Computed values

Ca₆Bi₃P in C2/m
functional: r2SCAN+rVV10
average volume of calcium atoms by Bader partitioning: 17.1 Å3
average volume of bismuth atoms by Bader partitioning: 66.5 Å3
average volume of phosphorus atoms by Bader partitioning: 44.7 Å3

Ta₃SeI₄Br₃ in P3m1
functional: r2SCAN+rVV10
volume per atom: 28.9 Å³/atom